Computed values

Experiment gives unstrained C (diamond, Fd-3m) a highest zone-centre phonon of 1332 cm⁻¹ (single crystal, Raman). With r²SCAN+rVV10, we obtain for 3R graphite (carbon) (-1.6% biaxial strain in the (0001) plane) (remark: without LO-TO splitting) a highest phonon wavenumber at q = 0 (without LO–TO splitting) of 1687 cm⁻¹.
With PET-MAD-S 1.6+D3(BJ) (machine-learned potential), we obtain for AgMg2AlTe4 (I-42m) (at 1.5 GPa) (remark: without LO-TO splitting) a highest phonon wavenumber at q = 0 (without LO–TO splitting) of 320 cm⁻¹.
Calculations on Ge2Ir3PtSi2 (Amm2) with SevenNet-0 (machine-learned potential) (remark: without LO-TO splitting) yield a highest phonon wavenumber at q = 0 (without LO–TO splitting) of 297 cm⁻¹.
With r2SCAN meta-GGA, we obtain for BaTa2O6 (barium metatantalate) (P-31m) (remark: without LO-TO splitting) a highest phonon wavenumber at q = 0 (without LO–TO splitting) of 774 cm⁻¹.